| compound | symmetry | theory | calculated bandgap [eV] |
|---|---|---|---|
| strontium titanium tin oxide Sr2TiSnO6 | No. 225 | HSE06+D3(BJ) | 4.90 |